Within r2SCAN+rVV10, a (105) slab of tetragonal AsNb5Si2 (space group #140) is found to have a surface energy per unit area of 2.65 J/m². Within r2SCAN+rVV10, the (114) surface of ZnAl2Te4 (space group I-42m) is found to have a surface energy per unit area of 0.54 J/m². Within r2SCAN+rVV10, a (401) slab of monoclinic As2STe2 (space group #12) is found to have a surface energy per unit area of 0.22 J/m². Within r2SCAN+rVV10, a (111) slab of orthorhombic Cl3HgTl (space group #62) is found to have a surface energy per unit area of 0.27 J/m². A (101) slab of triclinic CrO32Si7Sr16 (space group #1) was studied in r2SCAN, where its surface energy per unit area equals 0.97 J/m². Within r2SCAN+rVV10, a (10-14) slab of rhombohedral Sb4Se3 (space group #166) (remark: perhaps lowered by a distortion) is found to have a surface energy per unit area of 0.49 J/m². Within r2SCAN, the (100) surface of Cd7ZnTe8 (space group F-43m) is found to have a surface energy per unit area of 0.35 J/m². A (010) slab of monoclinic AlCuSSe (space group #9) was studied in r2SCAN, where its surface energy per unit area equals 0.53 J/m². Within r2SCAN, a (01-12) slab of rhombohedral Fe8MnTa3 (space group #160) is found to have a surface energy per unit area of 2.80 J/m². Within r2SCAN, a (111) slab of tetragonal GeTh2 (space group #140) is found to have a surface energy per unit area of 1.37 J/m². Within r2SCAN, a (001) slab of orthorhombic Ni5YZn7 (space group #44) (NSP calculation) is found to have a surface energy per unit area of 1.44 J/m². A (0001) slab of gamma-Ni31Si12 (NSP calculation) was studied in PBEsol, where its surface energy per unit area equals 2.26 J/m².